HSE run on Ba2Sb3 (space group P21/c) finished: calculated band gap = 0.70 eV